We ran optB88-vdW//rev-vdW-DF2 on the reaction Rh(CH3C(O)CHC(CH2)O)(acac)* → Rh(acac)* + CH3C(O)CHC(CH2)O* on Si-terminated MnP-type RhSi(011) (axes b < a < c) (acac: acetylacetonate) (remark: this method puts whole depositions too far uphill) and found that its reaction energy (each species adsorbed separately) is -1.32 eV. We ran binary-encounter-Bethe (BEB) theory on Hartree-Fock orbitals with an ωB97M-V threshold on gaseous As(OH)3 (name: trihydroxyarsine) (remark: not checked against measurements) and found that its total electron-impact ionization cross section at 12 eV is 0.138 Å², its total electron-impact ionization cross section at 15 eV is 0.589 Å², its total electron-impact ionization cross section at 20 eV is 2.03 Å², its total electron-impact ionization cross section at 30 eV is 4.63 Å², its total electron-impact ionization cross section at 50 eV is 7.12 Å² and its total electron-impact ionization cross section at 70 eV is 7.96 Å². When a threefold-coordinated O with a dangling bond (bonded to three Hf) near the a-HfO₂/monolayer-WS₂ interface (1.9 Å into the amorphous HfO2 from interface 1) is calculated with HSE06+D3(BJ) (remark: one site in one model; one charge is only metastable; the glass itself may hold the carrier; this method missed its lab check), the transition level above valence band of monolayer WS2 (0/-1) is -0.64 eV, the transition level below conduction band of monolayer WS2 (0/-1) is 2.70 eV, the transition level above valence band of amorphous HfO2 (0/-1) is 0.64 eV and the transition level below conduction band of amorphous HfO2 (0/-1) is 4.92 eV. We ran ωB97X-D3(BJ) on gaseous Si(NMe2)(OMe)2⁻ (singlet, anion of: (dimethylamido)dimethoxosilicon) and found that its Hirshfeld charge on the Si atom is 0.02 e, its Hirshfeld charge on the dimethylamido ligand is -0.35 e, its least positive Hirshfeld charge on one methoxo ligand is -0.34 e and its most positive Hirshfeld charge on one methoxo ligand is -0.33 e. When wurtzite-structure Al₀.₇₅Sc₀.₂₅N with 16.7% of its cation sites occupied by Ga ((0001) film at +2% biaxial strain, one quasi-random Al28Sc12Ga8N48 cell, uniform polarization reversal through the layered hexagonal structure) is calculated with DFT-LDA (remark: the same calculation in r2SCAN+rVV10 missed its lab check; real films switch at far lower fields), the intrinsic coercive field from the path's steepest slope (forward) is 18.4 MV/cm and the intrinsic coercive field from the path's steepest slope (backward) is 18.0 MV/cm. We ran optB86b-vdW on r²SCAN geometries on vacancy-assisted W migration in TiB₂ in P6/mmm (on Ti's site, paired with a vacancy of Ti) (remark: not checked against measurements; may not be converged with the cell's size) and found that its solute-vacancy binding energy (positive if they attract) is 0.55 eV. When Ca₃Al₂Si₂ in Immm (r2SCAN structure, axes a < b < c) is calculated with HSE06 + Boltzmann transport with a constant mean free path (remark: the same calculation in r2SCAN missed its lab check; a component's sign depends on the scattering that is assumed; so anisotropic that a polycrystal's value can lie far from the mean), the ordinary weak-field Hall coefficient at 295 K (negative if electron-like) (field along a) is 1.79 ×10⁻¹⁰ m³/C, the ordinary weak-field Hall coefficient at 295 K (negative if electron-like) (field along b) is 0.449 ×10⁻¹⁰ m³/C, the ordinary weak-field Hall coefficient at 295 K (negative if electron-like) (field along c) is 4.28 ×10⁻¹⁰ m³/C and the ordinary weak-field Hall coefficient at 295 K (negative if electron-like) (averaged over directions) is 2.17 ×10⁻¹⁰ m³/C. We ran transition-state theory on optB88-vdW//r²SCAN+rVV10 on the reaction [CH3S]* + Ru(tmm)(CO)3 → [CH3S]Ru(tmm)(CO)2* + CO (Ru(tmm)(CO)3 = tricarbonyl(trimethylenemethane)ruthenium) at a full inhibitor layer of methanethiol (bound by MeSH → CH3S* + ½ H2; 6.2 per nm²) on clean TiN(100) (1.78 nm² cell, gas at 10 Pa) (remark: not checked against measurements; an unconfirmed saddle; its electronic state is in doubt; with estimated vibrations) and found that its log10 of the reverse rate constant in s⁻¹ (250 °C) is 9.5. We ran HSE06-D3(BJ)//r²SCAN+rVV10 on the reaction C3H8(g) → CH(CH3)2* + H* (dissociative adsorption; CH(CH3)2 goes to the Si atom and H to the C atom) at an atom of a step's edge and the lower terrace's nearest (bare Si and bare C) on otherwise hydrogen-covered (0001̄) face of 4H-SiC with bilayer steps (2.62 nm² cell) (remark: r2SCAN+rVV10 missed its lab check on barriers) and found that its activation barrier (from the adsorbed state) is 0.56 eV, its transition-state energy (relative to the separated reactants) is 0.13 eV, its reverse barrier is 2.99 eV and its overall barrier (largest rise from any state to a later one) is 0.56 eV. We ran rev-vdW-DF2 on an ordered monolayer of the silanetriol C11H26O3Si (O-H* + R-Si(OH)3 → O-Si(OH)2R* + H2O, R = undecyl) on hydroxylated α-Al2O3(0001), with 15.3 bridging OH per nm² (3.41 molecules per nm², 2 per cell) (remark: not checked against measurements; the silanes aren't cross-linked) and found that its reaction energy per molecule (from the uncoated surface and the gas, negative if favourable) is -1.24 eV and its reaction energy per area (from the uncoated surface and the gas, negative if favourable) is -4.2 eV/nm². When lutetium-doped HfO₂ in the polar Pca2_1 phase, Lu on 18.8% of cation sites with compensating V_O on 4.69% of O sites (stress-free, one quasi-random Hf26Lu6O61 cell) is calculated with r²SCAN+rVV10 (remark: not checked against measurements; the polar phase is strongly distorted; a more distorted form of the stress-free polar phase is lower), the Hill bulk modulus is 207 GPa and the Hill shear modulus is 86 GPa. When one Ar atom in H-containing amorphous SiOCN (11 at.% H, simulated as Si₄₀O₄₀N₁₈C₁₀H₁₄) (at one cell's bottleneck, in a ring of 9 Si, 6 N and 3 O atoms, centred 1.59 Å from the nearest atom of the undisturbed glass, closest contact Ar to H 2.31 Å) is calculated with transition-state theory on r²SCAN+rVV10 (remark: not checked against measurements; the glass is a bond-switching model; uncertain by an order of magnitude or more; a real film may be far more permeable), the log10 of the permeability in mol/(m s Pa) (that cell's, dilute gas, 200 °C) is -25.5 and the log10 of the permeability in mol/(m s Pa) (that cell's, dilute gas, 400 °C) is -22.1. When a Zn atom (neighbours O at 1.92, 1.94 and 1.96 Å; nearest metal Zn at 2.75 Å; 1.72 Å from the defect) at an O vacancy (charge +1; the missing O was bonded to 2 In and 2 Zn; nearest metals Zn at 1.7 Å, In at 2.3 Å, In at 2.8 Å, Zn at 3.1 Å and Ga at 3.1 Å) in amorphous 1:1:2 indium-gallium-zinc oxide is calculated with LAK on r²SCAN geometries (remark: a learned potential made the glass; it may ionize in a larger cell; this form is never the stable one in HSE06), the net s spin on the atom (in its PAW sphere) is 0.044 electrons, the net p spin on the atom (in its PAW sphere) is 0.044 electrons and the net d spin on the atom (in its PAW sphere) is 0.009 electrons. When an F atom (bonded to C; one of 2 alike) of intact adsorbed CF2 on pristine NiSi(010) in the Pnma setting with b as the smallest lattice parameter (coverage 0.89 per nm²) is calculated with r²SCAN ΔSCF on r²SCAN+rVV10 geometries (remark: its lab check passed, but had no case like this; the thin slab distorts; the surface is metastable, as it has a lower form; at best metastable, as a reacted form is lower; a bond of the surface opens), the core-level F 1s binding energy (from the Fermi level, calibrated to one measured line) is 685.95 eV. We ran HSE06 on r²SCAN+rVV10 geometries on wurtzite-structure AlN with 83.3% of its cation sites occupied by Ga (stress-free, one quasi-random Ga40Al8N48 cell, lowest unconstrained path found for polarization reversal in 48 formula units) and found that its calculated band gap (at the transition state) is 3.40 eV. When gaseous GeF(OH)2⁻ (singlet, anion of: fluorodihydroxogermanium) is calculated with ωB97X-D3(BJ), the Ge-F distance is 1.864 Å, the shortest Ge-O distance (center to ligand) is 1.857 Å, the longest Ge-O distance (center to ligand) is 1.877 Å, the smallest F-Ge-O angle is 90 degrees, the largest F-Ge-O angle is 98 degrees and the O-Ge-O angle is 96 degrees. We ran r²SCAN with HSE06 band edges on substitutional Ti on the Y site in rhombohedral YOF (remark: this method missed its lab check on levels) and found that its zero phonon line (hole capture at charge 0) is 4.26 eV, its relaxation energy (hole capture at charge 0) is 1.38 eV, its mean phonon energy (hole capture at charge 0) is 65 meV, its lower bound on the Huang Rhys factor (hole capture at charge 0) is 21.3, its classical barrier to nonradiative capture (hole capture at charge 0) is 1.51 eV and its emission width at 300 K (hole capture at charge 0) is 0.76 eV. We ran r2SCAN meta-GGA on an O atom (neighbours Ga at 1.85 Å (which has 4 O), Zn at 1.89 Å (4 O), In at 2.05 Å (5 O); 3.82 Å from the defect) at an O vacancy (charge +2; the missing O was bonded to 1 In and 2 Ga; nearest metals Ga at 1.7 Å, Ga at 2.1 Å, In at 2.8 Å, Zn at 3.0 Å and Ga at 3.4 Å) in amorphous 1:4:1 indium-gallium-zinc oxide (remark: not checked against measurements; a learned potential made the glass; without the cell's charged background, about 0.2 eV higher per unit of positive charge; with the core hole its sign may differ) and found that its initial-state O 1s binding-energy shift (relative to its element's mean in the defect-free film) is -0.64 eV and its initial-state O 1s binding-energy shift (relative to the same atom without the defect) is -0.99 eV. When W substituting for In, with extra H, close to the interface of amorphous Al₂O₃ with bixbyite-type In₂O₃(001) (6.6 Å into the bixbyite In2O3 from interface 1) is calculated with HSE06 hybrid DFT (remark: one site in one model; the passivant doesn't stay bonded at the defect), the net spin moment (charge state +4) is 0.00 μB. We ran r²SCAN-D4//ωB97X-D3(BJ) on the gas-phase dissociative electron attachment e⁻ + ZnMe(NC4H8) → Zn(NC4H8) + CH3⁻ (ligand: pyrrolidino) (remark: not checked against measurements) and found that its thermochemical threshold energy at 0 K is 3.09 eV. When the reaction HfI4 → HfI3* + I* at a full inhibitor layer of butanethiol (bound by BuSH → C4H9S* + ½ H2; 6.1 per nm²), less one molecule per cell, on bare Cu(111) (1.48 nm² cell) is calculated with optB88-vdW//r²SCAN+rVV10 (remark: not checked against measurements; includes a rearrangement of the surface; the inhibitors move aside, over an unknown barrier), the reaction energy (from the separated reactants to the adsorbed products) is 0.10 eV. When a Zn atom (bonded to 4 O; 3.52 Å from the defect) at interstitial H (charge -1; as H on metal; nearest metals In at 1.8 Å, In at 2.9 Å, Zn at 3.3 Å, In at 3.4 Å and Zn at 3.5 Å) in a-InGaZnO₄ (low density, 5.24 g/cc) is calculated with r2SCAN meta-GGA (remark: such values missed their lab check; a learned potential made the glass; usually not the lowest form at this charge), the quadrupole coupling C_Q of ⁶⁷Zn is 22.8 MHz and the field-gradient asymmetry η is 0.08. When a Si atom (bonded to 3 O at 1.63 to 1.64 Å and 1 Si at 2.38 Å; 1.4 Å from the defect's centre; 5.4 Å into the amorphous SiO2 from the interface) at an O vacancy (charge 0; 4.7 Å into the amorphous SiO2 from the interface) in a stack of SiO2 on Si0.75Ge0.25(110) strained to Si is calculated with HSE06 ΔSCF (remark: atoms' shifts narrowly missed their lab check; one small model of the interface; the frozen core made Si's shifts 12% too large in test molecules; includes this model's interface dipole), the core-level Si 2p binding-energy shift (relative to the mean line inside the Si0.75Ge0.25 without the defect) is 3.15 eV. We ran r²SCAN-D4//ωB97X-D3(BJ) on the gas-phase dissociative ionization e⁻ + tfac → CH3C(O)CHCO + CF3⁺ + 2 e⁻ (parent molecule: the neutral radical of the trifluoroacetylacetonato ligand) (remark: not checked against measurements) and found that its thermochemical threshold energy at 0 K is 10.22 eV. We ran PBE0-D3(BJ)//ωB97X-D3(BJ) on the gas-phase ion-pair formation e⁻ + BiCl → Bi⁺ + Cl⁻ + e⁻ (remark: not checked against measurements; an atom's spin-orbit lowering may be too small) and found that its thermochemical threshold energy at 0 K is 6.98 eV. When Hf(NEt2)4 adsorbed on α-cristobalite SiO2(101) with 4.9 single silanols per nm² (coverage 0.61 per nm², reacted: HfC16H41N4 (with H from the surface, on O)) is calculated with HSE06-D3//r²SCAN+rVV10 (remark: the same calculation in r2SCAN+rVV10 missed its lab check; other products may be lower), the reactive adsorption energy from the gas (negative if exothermic) is -1.96 eV. We ran ωB97M-V//ωB97X-D3(BJ) on the gas-phase dissociation CuCp(PH3)⁺ → CuCp⁺ + PH3 (remark: not checked against measurements) and found that its dissociation energy at 0 K is 1.99 eV. When an isolated pair of neutral Cs and Ir atoms (lowest electronic state found, head-on collision, by centre-of-mass energy) is calculated with scalar-relativistic PBE0 (remark: not checked against measurements; lacks spin-orbit coupling, which matters here), the distance of closest approach (at 1 eV) is 1.980 Å, the distance of closest approach (at 3 eV) is 1.886 Å, the distance of closest approach (at 10 eV) is 1.719 Å, the distance of closest approach (at 30 eV) is 1.518 Å and the distance of closest approach (at 100 eV) is 1.263 Å. We ran HSE06 ΔSCF on r²SCAN geometries on an O atom (neighbours Ga at 1.84 Å (which has 4 O), Ga at 1.85 Å (4 O), Zn at 1.97 Å (4 O)) in amorphous 1:3:2 indium-gallium-zinc oxide (defect-free, quenched sample 2) (remark: not checked against measurements; a learned potential made the glass) and found that its core-level O 1s binding-energy shift (relative to its element's mean in the defect-free film) is 0.59 eV. When rutile TiO2 with 2 In for Ti and 2 Cl for O in 8 formula units (lowest arrangement found, stress-free, space group Imma, the ideal rutile cell's axes a ≤ b) is calculated with DFT-LDA (remark: the same calculation in PBEsol on the r2SCAN+rVV10 structure missed its lab check), the optical permittivity along a is 6.28, the optical permittivity along b is 6.28 and the optical permittivity along c is 6.86. When a Zn atom (bonded to 4 O; 3.85 Å from the defect) at interstitial H (charge -1; as a hydroxyl; nearest metals Zn at 2.3 Å, Zn at 2.3 Å, Zn at 2.4 Å, Zn at 2.5 Å and Zn at 2.7 Å) in amorphous In-Zn oxide (In:Zn = 1:3) is calculated with LAK on r²SCAN geometries (remark: such values missed their lab check; a learned potential made the glass; it may ionize in a larger cell; metals trap two of the electrons, and in HSE06 such forms are almost never as stable as charge +1; includes a lasting rearrangement of the glass), the quadrupole coupling C_Q of ⁶⁷Zn is 18.5 MHz. When (Mg, Ta)-codoped w-GaN with Mg on 33.3% and Ta on 16.7% of cation sites (stress-free, one quasi-random Ga24Mg16Ta8N48 cell) is calculated with r²SCAN+rVV10, the effective coordination number of Ga is 3.8, the mean bond length of Ga is 1.951 Å, the effective coordination number of Ta is 3.9, the mean bond length of Ta is 1.948 Å, the effective coordination number of Mg is 3.9 and the mean bond length of Mg is 2.054 Å.